Relaxed structures from a DFT study of Si on Hf's site near the interface of monoclinic HfO2(001) on amorphous SiO2

They can include metastable forms and reference structures, such as a clean host or a free molecule. Learned potentials proposed many of the starting structures, and made any amorphous part.

A periodic cell (Hf49O178Si40), relaxed in r2SCAN:
267
Lattice="11.4649 0 0 0.1224 11.5557 0 0 0 26.6217" pbc="T T T"
O 0.519 4.085 0.022
O 10.477 1.831 0.094
O 2.901 8.654 0.063
O 7.942 8.831 0.122
O 3.446 11.328 0.083
O 6.163 4.167 0.333
O 1.214 6.743 0.258
O 2.772 2.303 0.496
O 9.634 5.294 0.536
O 0.595 9.306 0.499
O 7.449 0.244 0.649
O 5.484 7.019 0.704
Hf 5.671 11.404 0.722
Hf 3.58 6.774 0.929
Hf 9.999 9.011 0.983
Hf 0.772 2.23 1.196
Hf 7.763 4.489 1.282
Hf 9.123 0.78 1.418
Hf 4.719 3.193 1.398
Hf 2.408 10.099 1.525
Hf 0.129 5.588 1.585
Hf 6.825 7.973 1.683
O 1.193 0.312 1.778
O 3.609 4.913 1.767
O 8.311 2.683 1.854
O 5.855 9.706 1.91
O 10.637 7.361 2.026
O 5.485 1.433 2.367
O 10.12 10.679 2.402
O 0.881 3.8 2.464
O 7.73 6.16 2.487
O 3.26 8.338 2.538
O 10.826 1.742 2.736
O 8.607 8.653 2.734
O 3.867 10.941 2.76
O 6.276 4.007 2.865
O 1.62 6.228 2.96
O 3.54 2.814 3.191
O 10.301 5.106 3.229
O 1.221 9.716 3.241
O 8.156 0.554 3.315
O 5.835 7.534 3.483
Hf 0.208 0 3.667
Hf 7.164 2.294 3.722
Hf 2.559 4.531 3.747
Hf 9.469 6.946 3.72
Hf 4.81 9.303 3.747
Hf 3.967 1.03 4.022
Hf 10.896 3.35 4.133
Hf 1.701 7.966 4.093
Hf 8.663 10.28 4.107
Hf 6.245 5.67 4.226
O 1.957 0.665 4.434
O 4.216 5.375 4.547
O 6.645 9.989 4.466
O 8.891 3.056 4.559
O 11.197 7.551 4.579
O 1.352 3.288 4.825
O 5.86 1.288 5.034
O 10.542 10.496 5.049
O 8.191 5.903 5.129
O 3.55 8.153 5.144
O 11.124 1.408 5.326
O 4.368 10.657 5.344
O 6.626 3.757 5.42
O 8.932 8.355 5.396
O 1.816 5.672 5.749
O 3.598 2.047 5.879
O 1.339 8.947 5.929
O 8.277 11.292 5.934
O 10.725 4.417 6.004
O 5.903 6.58 6.078
Hf 1.575 1.784 6.246
Hf 6.272 10.944 6.295
Hf 8.524 4.057 6.372
Hf 3.79 6.301 6.442
Hf 10.851 8.559 6.359
Hf 9.907 0.387 6.701
Hf 5.308 2.734 6.719
Hf 3.086 9.645 6.742
Hf 7.656 7.319 6.785
Si 0.551 5.098 6.914
O 2.148 11.444 7.045
O 9.018 2.244 7.145
O 6.736 9.122 7.114
O 4.41 4.532 7.179
O 11.378 6.709 7.201
O 1.485 3.614 7.483
O 10.888 10.27 7.641
O 6.22 1.057 7.659
O 8.589 5.657 7.767
O 4.019 7.992 7.755
O 0.155 1.33 7.935
O 4.793 10.531 7.927
O 7.05 3.626 8.001
O 9.427 8.164 8.036
O 2.562 5.98 8.179
O 8.844 0.085 8.527
O 4.205 2.406 8.496
O 11.184 4.763 8.526
O 2.001 9.3 8.519
O 6.675 7.034 8.696
Hf 7.925 1.875 8.906
Hf 5.665 8.813 8.943
Hf 1.103 11.129 8.864
Hf 3.34 4.25 8.984
Hf 10.241 6.523 9.089
Hf 4.706 0.607 9.277
Hf 0.154 2.931 9.308
Hf 7.106 5.206 9.444
Hf 9.398 9.832 9.359
Hf 2.514 7.583 9.484
O 2.72 0.225 9.683
O 7.407 9.533 9.724
O 9.655 2.466 9.854
O 5.107 4.871 9.892
O 0.537 7.116 9.937
O 2.006 3.171 10.198
O 11.27 10.136 10.205
O 6.592 0.848 10.251
O 8.982 5.38 10.384
O 4.442 7.741 10.41
O 0.461 1.009 10.527
O 7.352 3.293 10.543
O 5.144 10.237 10.515
O 2.857 5.586 10.705
O 9.693 7.928 10.748
O 4.319 1.659 11.048
O 8.976 10.967 11.13
O 11.262 3.923 11.212
O 2.114 8.867 11.155
Hf 2.317 1.212 11.506
O 6.734 6.113 11.528
Hf 9.227 3.631 11.591
Hf 7.068 10.466 11.597
Hf 4.719 5.917 11.669
Hf 0.125 8.263 11.73
Hf 6.134 2.204 11.797
Hf 10.762 11.546 11.819
Hf 3.867 9.481 11.92
Hf 1.544 4.609 12.037
Hf 8.419 7.043 12.385
O 7.528 8.769 12.38
O 3.054 11.175 12.366
O 5.019 3.864 12.519
O 1.472 6.877 12.59
O 11.002 9.852 12.715
O 9.646 1.676 12.786
O 2.54 2.908 12.802
O 7.219 0.679 12.873
O 4.016 7.716 13.019
O 0.703 0.67 13.133
O 7.612 3.086 13.053
O 9.36 4.949 13.086
O 5.473 10.508 13.091
O 10.494 7.083 13.19
O 3.297 5.394 13.323
Si 3.984 3.101 13.543
O 4.771 1.593 13.593
Si 8.256 1.718 13.645
Si 2.725 6.889 13.615
O 0.473 4.78 13.666
Si 10.588 5.592 13.949
Si 5.03 0.05 14.239
O 1.603 9.837 14.265
O 8.089 6.94 14.366
Si 0.841 11.309 14.457
O 3.828 3.459 15.069
O 2.299 7.422 15.088
O 3.936 11.02 15.088
O 10.797 11.058 15.053
O 8.206 1.687 15.271
O 6.14 0.259 15.383
O 10.398 5.389 15.548
Si 1.599 8.816 15.541
O 8.947 9.153 15.539
O 1.539 0.44 15.698
Si 8.236 7.693 15.767
O 11.509 8.661 15.938
Si 10.344 9.806 15.994
Si 6.887 1.401 16.228
Si 2.905 11.14 16.31
O 5.99 2.756 16.41
O 6.771 7.864 16.408
Si 4.587 3.587 16.478
O 4.753 5.174 16.72
O 2.42 9.625 16.697
O 9.055 6.946 16.983
Si 10.263 5.879 17.081
O 10.232 10.355 17.494
O 3.429 0.346 17.567
O 3.543 2.998 17.551
O 0.176 6.582 17.561
O 4.574 7.722 17.642
O 7.195 0.802 17.699
Si 6.085 8.331 17.776
Si 4.211 6.156 17.898
O 6.319 9.919 17.855
O 2.636 5.996 18.122
O 10.016 4.721 18.234
Si 3.087 1.707 18.39
O 1.51 1.713 18.708
Si 7.028 11.097 18.709
Si 1.22 6.385 18.771
Si 10.064 10.602 19.067
O 5.014 5.65 19.208
O 6.658 7.71 19.177
O 8.466 10.705 19.367
O 10.742 0.389 19.459
O 1.356 7.741 19.62
O 3.979 1.74 19.719
Si 10.72 4.405 19.696
O 0.666 5.203 19.726
Si 0.389 1.483 19.861
O 10.753 9.391 19.904
O 5.941 11.386 19.869
O 11.026 2.854 19.99
Si 6.153 6.434 20.035
O 7.4 5.466 20.318
Si 0.734 8.933 20.488
O 1.817 10.151 20.458
Si 4.825 0.788 20.703
O 9.81 4.883 20.95
O 1.185 1.02 21.221
O 5.856 1.704 21.531
O 5.454 6.815 21.458
Si 8.336 5.029 21.562
Si 2.195 11.251 21.602
O 3.803 11.552 21.576
O 5.227 4.187 21.971
O 0.552 8.482 22.04
O 7.758 3.606 22.152
Si 6.259 3.004 22.379
Si 5.029 5.694 22.547
O 8.29 6.207 22.699
O 1.708 10.606 23.034
O 3.535 5.815 23.085
Si 0.744 9.319 23.411
O 5.991 5.828 23.843
O 6.072 2.492 23.914
Si 7.379 6.607 23.999
O 10.77 9.787 23.96
O 10.123 0.679 24.322
O 1.694 4.671 24.334
O 7.09 8.167 24.271
O 11.219 2.973 24.393
Si 3.206 5.167 24.543
O 8.272 10.4 24.511
O 3.539 1.429 24.58
O 1.331 8.373 24.588
O 10.691 5.494 24.747
Si 9.803 10.748 24.808
Si 4.814 2.432 24.908
O 4.134 3.889 24.934
Si 0.317 4.349 25.04
Si 11.078 1.603 25.193
O 8.131 6.025 25.316
Si 7.261 9.41 25.315
O 1.12 1.07 25.659
O 3.435 6.222 25.687
O 5.937 10.2 25.747
Si 9.674 6.202 25.779
Si 2.758 1.096 25.965
O 10.148 7.705 26.02
Si 1.4 8.21 26.191
O 5.217 1.832 26.38
O 9.974 10.756 26.427

A periodic cell (Hf49O178Si40, charge +2), relaxed in r2SCAN:
267
Lattice="11.4649 0 0 0.1224 11.5557 0 0 0 26.6217" pbc="T T T"
O 0.505 4.059 0.015
O 10.454 1.815 0.063
O 2.887 8.62 0.053
O 7.928 8.817 0.107
O 3.418 11.297 0.064
O 1.198 6.718 0.236
O 6.129 4.139 0.32
O 2.76 2.268 0.486
O 9.627 5.274 0.522
O 0.583 9.283 0.468
O 7.418 0.238 0.618
O 5.47 6.984 0.71
Hf 5.647 11.371 0.663
Hf 3.562 6.748 0.895
Hf 9.989 8.985 0.941
Hf 0.755 2.204 1.156
Hf 7.745 4.484 1.239
Hf 9.095 0.77 1.364
Hf 4.697 3.16 1.358
Hf 2.385 10.065 1.496
Hf 0.115 5.561 1.555
O 1.155 0.276 1.746
Hf 6.815 7.963 1.653
O 8.287 2.678 1.835
O 3.587 4.884 1.767
O 5.84 9.691 1.897
O 10.639 7.346 2.021
O 5.465 1.425 2.365
O 10.096 10.671 2.38
O 0.882 3.75 2.488
O 7.712 6.145 2.464
O 3.243 8.32 2.539
O 10.797 1.732 2.696
O 8.598 8.635 2.717
O 3.845 10.925 2.739
O 6.26 4.001 2.855
O 1.604 6.2 2.935
O 3.493 2.777 3.178
O 10.266 5.068 3.161
O 1.183 9.68 3.219
O 8.134 0.546 3.281
O 5.832 7.529 3.48
Hf 0.267 11.504 3.579
Hf 7.166 2.292 3.689
Hf 2.581 4.515 3.69
Hf 9.463 6.925 3.687
Hf 4.798 9.291 3.72
Hf 4.004 1.002 3.967
Hf 10.879 3.332 4.083
Hf 1.698 7.933 4.084
Hf 8.623 10.271 4.066
Hf 6.238 5.665 4.184
O 1.931 0.629 4.373
O 6.628 9.995 4.458
O 8.889 3.041 4.562
O 4.203 5.364 4.551
O 11.181 7.5 4.612
O 5.846 1.292 5.018
O 1.31 3.412 4.999
O 10.512 10.474 5.023
O 8.148 5.92 5.103
O 3.553 8.145 5.14
O 11.101 1.389 5.264
O 4.357 10.658 5.323
O 6.616 3.759 5.416
O 8.912 8.37 5.373
O 1.796 5.887 5.633
O 10.602 4.677 5.795
O 3.57 2.035 5.854
O 1.326 8.947 5.912
O 8.266 11.326 5.904
Hf 1.587 1.615 6.089
O 5.905 6.575 6.087
Hf 8.478 4.099 6.346
Hf 10.806 8.69 6.308
Hf 6.257 10.956 6.283
Si 0.422 5.466 6.448
Hf 3.875 6.332 6.452
Hf 9.853 0.447 6.673
Hf 5.29 2.727 6.696
Hf 3.102 9.611 6.718
Hf 7.66 7.349 6.773
O 2.15 11.391 7.009
O 6.747 9.146 7.108
O 9.072 2.321 7.174
O 4.379 4.5 7.161
O 11.323 6.791 7.224
O 6.234 1.084 7.65
O 10.9 10.371 7.61
O 8.615 5.706 7.747
O 4.07 8.032 7.742
O 0.776 4.383 7.751
O 0.307 1.444 7.895
O 4.801 10.559 7.913
O 7.057 3.667 8.004
O 9.438 8.239 8.026
O 2.75 5.996 8.217
O 8.834 0.133 8.5
O 4.209 2.422 8.486
O 2.01 9.285 8.514
O 11.006 4.571 8.576
O 6.704 7.059 8.703
Hf 1.139 11.118 8.843
Hf 7.91 1.917 8.917
Hf 5.689 8.842 8.951
Hf 3.492 4.299 9.085
Hf 10.226 6.606 9.114
Hf 4.72 0.621 9.276
Hf 9.4 9.898 9.357
Hf 0.11 2.781 9.482
Hf 7.172 5.242 9.461
Hf 2.556 7.584 9.504
O 2.733 0.244 9.669
O 7.424 9.566 9.728
O 0.571 7.037 9.934
O 9.636 2.36 9.966
O 5.192 4.89 9.951
O 2.015 3.213 10.112
O 11.285 10.157 10.181
O 6.601 0.881 10.252
O 9.076 5.33 10.324
O 4.478 7.766 10.421
O 0.485 0.99 10.542
O 5.156 10.264 10.514
O 7.372 3.324 10.561
O 9.722 7.926 10.718
O 2.936 5.595 10.768
O 4.329 1.702 11.034
O 8.989 10.993 11.127
O 2.133 8.855 11.16
O 11.283 3.843 11.304
Hf 2.358 1.213 11.522
O 6.804 6.129 11.55
Hf 7.077 10.497 11.608
Hf 9.224 3.619 11.661
Hf 0.154 8.248 11.737
Hf 6.146 2.223 11.82
Hf 4.771 5.937 11.753
Hf 3.901 9.473 11.929
Hf 10.771 11.54 11.856
Hf 1.557 4.638 12.081
O 3.072 11.168 12.339
O 7.555 8.812 12.395
Hf 8.435 7.087 12.466
O 5.045 3.89 12.556
O 1.504 6.874 12.607
O 10.997 9.825 12.694
O 9.658 1.669 12.831
O 2.565 2.932 12.78
O 7.228 0.692 12.878
O 4.048 7.696 13.026
O 0.736 0.669 13.127
O 7.633 3.086 13.078
O 9.371 4.983 13.094
O 5.477 10.521 13.091
O 10.518 7.099 13.198
O 3.314 5.393 13.378
O 4.78 1.604 13.572
Si 3.993 3.117 13.57
Si 8.264 1.71 13.687
O 0.486 4.807 13.696
Si 2.744 6.893 13.655
Si 10.597 5.612 13.984
Si 5.037 0.063 14.249
O 1.608 9.856 14.268
O 8.111 6.972 14.407
Si 0.861 11.333 14.476
O 10.799 11.077 15.016
O 3.8 3.412 15.099
O 2.31 7.453 15.104
O 3.922 11.051 15.069
O 8.206 1.685 15.302
O 6.144 0.271 15.385
O 10.384 5.408 15.567
Si 1.608 8.849 15.562
O 8.957 9.184 15.559
O 1.543 0.464 15.717
Si 8.255 7.726 15.82
O 11.518 8.703 15.957
Si 10.352 9.85 16.005
Si 6.878 1.407 16.26
Si 2.922 11.172 16.324
O 5.984 2.764 16.411
O 6.781 7.867 16.429
Si 4.579 3.591 16.502
O 4.741 5.185 16.686
O 2.441 9.655 16.705
O 9.087 6.981 17.017
Si 10.282 5.897 17.113
O 10.25 10.444 17.483
O 3.472 0.382 17.556
O 3.556 3.025 17.602
O 0.212 6.583 17.552
O 4.579 7.723 17.647
O 7.174 0.809 17.726
Si 6.085 8.336 17.796
Si 4.227 6.153 17.894
O 6.322 9.923 17.854
O 2.658 5.984 18.136
O 10.03 4.741 18.257
Si 3.106 1.716 18.421
O 1.528 1.683 18.726
Si 7.027 11.09 18.729
Si 1.245 6.393 18.777
Si 10.073 10.626 19.07
O 5.059 5.628 19.176
O 6.663 7.716 19.193
O 8.473 10.701 19.364
O 10.742 0.402 19.508
O 1.39 7.762 19.603
O 3.997 1.725 19.748
Si 10.743 4.418 19.717
O 0.678 5.232 19.746
Si 0.405 1.487 19.887
O 10.769 9.389 19.859
O 5.939 11.351 19.891
O 11.062 2.87 19.998
Si 6.172 6.421 20.03
O 7.422 5.462 20.326
Si 0.744 8.944 20.465
O 1.818 10.168 20.462
Si 4.835 0.761 20.727
O 9.83 4.877 20.975
O 1.199 1.033 21.251
O 5.449 6.783 21.448
O 5.882 1.664 21.551
Si 8.35 5.011 21.569
Si 2.2 11.254 21.617
O 3.81 11.54 21.607
O 5.231 4.149 21.959
O 0.54 8.486 22.015
O 7.768 3.589 22.158
Si 6.274 2.979 22.373
Si 5.024 5.656 22.525
O 8.294 6.177 22.722
O 1.7 10.599 23.046
O 3.527 5.769 23.066
Si 0.739 9.305 23.39
O 5.97 5.791 23.837
O 6.074 2.482 23.92
Si 7.357 6.566 23.996
O 10.768 9.755 23.971
O 10.105 0.656 24.297
O 1.683 4.654 24.335
O 7.073 8.129 24.266
O 11.203 2.958 24.373
Si 3.2 5.133 24.521
O 8.257 10.376 24.493
O 3.53 1.398 24.561
O 1.327 8.343 24.562
O 10.674 5.472 24.735
Si 9.789 10.725 24.784
Si 4.803 2.405 24.884
O 4.11 3.853 24.952
Si 0.301 4.329 25.022
Si 11.059 1.585 25.159
O 8.097 5.995 25.337
Si 7.25 9.379 25.284
O 1.1 1.064 25.653
O 3.432 6.191 25.671
O 5.919 10.161 25.725
Si 9.651 6.175 25.76
Si 2.741 1.069 25.938
O 10.127 7.677 26.01
Si 1.387 8.182 26.157
O 5.197 1.796 26.366
O 9.948 10.743 26.413

A periodic cell (Hf49O178Si40, charge +3, net moment 1 μB), relaxed in r2SCAN:
267
Lattice="11.4649 0 0 0.1224 11.5557 0 0 0 26.6217" pbc="T T T"
O 0.509 4.051 0.015
O 10.455 1.809 0.061
O 2.893 8.612 0.062
O 7.929 8.807 0.103
O 3.417 11.287 0.069
O 1.205 6.712 0.241
O 6.122 4.128 0.318
O 2.763 2.257 0.489
O 9.63 5.266 0.526
O 0.587 9.275 0.474
O 7.421 0.227 0.621
Hf 5.651 11.358 0.641
O 5.475 6.965 0.718
Hf 3.564 6.737 0.885
Hf 9.99 8.978 0.933
Hf 0.756 2.198 1.15
Hf 7.74 4.48 1.229
Hf 4.69 3.149 1.349
Hf 9.099 0.763 1.357
Hf 0.114 5.555 1.55
Hf 2.385 10.057 1.5
Hf 6.815 7.961 1.646
O 1.153 0.266 1.751
O 8.283 2.673 1.832
O 3.578 4.874 1.769
O 5.827 9.682 1.892
O 10.639 7.34 2.025
O 5.466 1.422 2.369
O 10.097 10.666 2.386
O 0.881 3.744 2.488
O 7.714 6.14 2.464
O 3.239 8.311 2.552
O 10.796 1.727 2.695
O 8.595 8.633 2.714
O 3.838 10.917 2.752
O 6.259 4 2.852
O 1.596 6.195 2.947
O 3.489 2.767 3.181
O 10.267 5.063 3.167
O 1.184 9.672 3.236
O 8.136 0.54 3.283
O 5.837 7.526 3.486
Hf 0.264 11.496 3.573
Hf 7.16 2.282 3.673
Hf 2.578 4.507 3.68
Hf 9.461 6.919 3.676
Hf 4.794 9.281 3.716
Hf 4.003 0.994 3.962
Hf 10.876 3.324 4.076
Hf 1.696 7.922 4.091
Hf 8.622 10.265 4.059
Hf 6.237 5.659 4.172
O 1.93 0.622 4.376
O 4.199 5.362 4.549
O 6.624 9.998 4.456
O 8.884 3.035 4.561
O 11.176 7.5 4.62
O 5.844 1.281 5.023
O 1.306 3.403 5.004
O 10.51 10.464 5.036
O 8.143 5.912 5.105
O 3.551 8.135 5.154
O 11.096 1.38 5.265
O 4.35 10.641 5.337
O 6.609 3.75 5.414
O 8.9 8.363 5.37
O 1.788 5.877 5.643
O 10.595 4.663 5.805
O 3.569 2.02 5.866
O 8.264 11.316 5.912
O 1.329 8.922 5.955
Hf 1.586 1.608 6.077
O 5.9 6.562 6.093
Hf 8.475 4.095 6.329
Hf 10.798 8.686 6.3
Hf 6.255 10.951 6.275
Hf 3.874 6.326 6.434
Si 0.414 5.456 6.451
Hf 9.849 0.444 6.666
Hf 5.294 2.716 6.683
Hf 3.107 9.605 6.727
Hf 7.655 7.342 6.761
O 2.133 11.371 7.017
O 6.726 9.131 7.104
O 9.072 2.321 7.179
O 4.367 4.487 7.156
O 11.31 6.779 7.229
O 10.898 10.369 7.632
O 6.234 1.079 7.656
O 0.764 4.378 7.769
O 8.606 5.702 7.752
O 4.06 8.015 7.76
O 0.307 1.447 7.899
O 4.797 10.555 7.924
O 7.049 3.666 8.002
O 9.429 8.245 8.014
O 2.739 5.981 8.21
O 8.841 0.143 8.503
O 4.216 2.418 8.498
O 11.013 4.583 8.615
O 2.045 9.295 8.599
O 6.699 7.058 8.718
Hf 1.131 11.12 8.839
Hf 7.908 1.917 8.908
Hf 5.69 8.836 8.943
Hf 3.498 4.282 9.062
Hf 10.214 6.612 9.101
Hf 4.721 0.617 9.271
Hf 9.402 9.902 9.342
Hf 7.171 5.232 9.446
Hf 0.097 2.77 9.472
Hf 2.546 7.538 9.487
O 2.728 0.262 9.655
O 7.423 9.599 9.701
O 0.546 7.065 9.938
O 9.633 2.363 9.981
O 5.174 4.895 9.951
O 2.012 3.211 10.131
O 11.3 10.121 10.214
O 6.597 0.887 10.257
O 9.07 5.337 10.331
O 0.48 0.978 10.535
O 4.453 7.767 10.454
O 5.168 10.257 10.52
O 7.364 3.329 10.559
O 9.667 7.959 10.692
O 2.901 5.596 10.757
O 4.326 1.672 11.058
O 8.993 11.016 11.11
O 11.294 3.785 11.347
O 2.118 8.773 11.257
Hf 2.357 1.172 11.518
O 6.785 6.112 11.564
Hf 7.092 10.53 11.581
Hf 9.222 3.639 11.665
Hf 11.509 8.358 11.709
Hf 6.145 2.237 11.817
Hf 4.768 5.932 11.753
Hf 10.625 0.051 11.871
Hf 1.612 4.55 12.006
Hf 4.002 9.455 11.975
O 3.03 11.079 12.279
O 7.494 8.816 12.36
Hf 8.393 7.107 12.453
O 5.007 3.879 12.566
O 1.553 7.162 12.597
O 10.926 9.898 12.729
O 2.554 2.892 12.8
O 7.224 0.718 12.879
O 9.652 1.692 12.859
O 0.748 0.674 13.128
O 7.632 3.116 13.077
O 9.432 5.006 13.084
O 4.125 7.691 13.085
O 5.482 10.529 13.093
O 10.481 7.193 13.164
O 3.25 5.434 13.319
O 4.769 1.578 13.597
Si 3.989 3.071 13.589
O 0.599 5.116 13.578
Si 8.251 1.74 13.706
Si 2.784 6.943 13.691
Si 10.619 5.72 13.949
Si 5.052 0.049 14.283
O 1.593 9.864 14.28
O 8.105 6.975 14.389
Si 0.864 11.346 14.491
O 3.787 3.448 15.093
O 2.319 7.466 15.134
O 3.935 11.005 15.073
O 10.812 11.104 15.057
O 8.192 1.713 15.315
O 6.165 0.261 15.401
O 10.47 5.442 15.524
O 8.957 9.187 15.531
Si 1.593 8.863 15.58
O 1.58 0.492 15.698
Si 8.257 7.731 15.808
O 11.503 8.7 15.95
Si 10.343 9.856 16.013
Si 6.873 1.415 16.284
Si 2.932 11.177 16.33
O 5.958 2.759 16.403
O 6.79 7.869 16.425
Si 4.564 3.605 16.508
O 4.741 5.197 16.684
O 2.416 9.676 16.722
O 9.103 6.963 16.974
Si 10.316 5.903 17.088
O 3.503 0.397 17.541
O 0.226 6.608 17.55
O 10.218 10.415 17.497
O 3.537 3.035 17.598
O 4.588 7.736 17.64
O 7.17 0.821 17.746
Si 6.096 8.342 17.797
O 6.342 9.928 17.847
Si 4.232 6.168 17.896
O 2.663 5.999 18.128
O 10.06 4.736 18.214
Si 3.112 1.717 18.423
O 1.536 1.654 18.721
Si 7.025 11.091 18.744
Si 1.254 6.404 18.78
Si 10.066 10.618 19.087
O 5.063 5.637 19.173
O 6.673 7.718 19.19
O 8.468 10.709 19.388
O 10.744 0.395 19.497
O 1.397 7.767 19.61
O 4.009 1.733 19.743
Si 10.752 4.413 19.69
O 0.684 5.232 19.732
Si 0.407 1.479 19.88
O 10.765 9.383 19.873
O 5.922 11.337 19.892
O 11.07 2.866 19.965
Si 6.179 6.424 20.03
O 7.425 5.459 20.319
Si 0.745 8.945 20.476
O 1.814 10.173 20.468
Si 4.832 0.761 20.73
O 9.831 4.87 20.942
O 1.191 1.037 21.253
O 5.458 6.781 21.449
O 5.891 1.655 21.547
Si 8.358 5 21.555
Si 2.194 11.26 21.622
O 3.802 11.553 21.61
O 5.24 4.142 21.95
O 0.546 8.482 22.024
O 7.778 3.578 22.146
Si 6.283 2.972 22.367
Si 5.032 5.647 22.519
O 8.307 6.159 22.718
O 3.536 5.757 23.062
O 1.696 10.604 23.052
Si 0.745 9.303 23.395
O 5.978 5.777 23.834
O 6.077 2.476 23.915
Si 7.367 6.55 23.987
O 10.773 9.744 23.984
O 10.107 0.649 24.296
O 1.688 4.648 24.335
O 7.087 8.113 24.258
O 11.207 2.951 24.371
Si 3.207 5.122 24.516
O 8.26 10.37 24.493
O 3.532 1.385 24.561
O 1.337 8.341 24.567
O 10.68 5.466 24.737
Si 9.791 10.719 24.783
Si 4.807 2.394 24.877
O 4.111 3.84 24.957
Si 0.307 4.322 25.018
Si 11.06 1.579 25.155
O 8.101 5.981 25.336
Si 7.256 9.364 25.272
O 1.101 1.06 25.66
O 3.44 6.181 25.668
O 5.922 10.144 25.716
Si 9.654 6.163 25.758
Si 2.743 1.059 25.936
O 10.131 7.666 26.015
Si 1.392 8.176 26.159
O 5.2 1.781 26.362
O 9.948 10.739 26.417
